Simulation summary

At the r²SCAN level, Ti<sub>2</sub>NiPd<sub>3</sub>Si<sub>2</sub>Ge<sub>2</sub> (space group C2) shows a density of 7.393 g cm⁻³, a mean nearest-neighbour (NN) spacing of 2.403 angstrom, a lattice parameter along the a axis of 5.373 angstrom, a b of 10.55 angstrom, a lattice parameter c of 5.363 angstrom and a β (conventional cell) of 94.20 degrees. At the WC level, an In-for-Ta substitution (In<sub>Ta</sub>) (11-fold site) in pentatantalum trisilicide (space group Fmmm) (1 in 20) (remark: doubtful: it includes the strain energy of another functional's geometry) shows a substitutional energy of 2.91 eV.